compound	space group	case	method	γ_surf [J m⁻²]
Tl₄As₂O₇	No. 15	(100)-oriented surface	r²SCAN+rVV10	0.38
VMnGa5	Cmmm	(120) surface	DFT-r2SCAN	1.25